According to DFT (PBEsol), Ba2CaAu (space group P4/mmm) has an elastic-constant Debye temperature T_D of 135.6 K.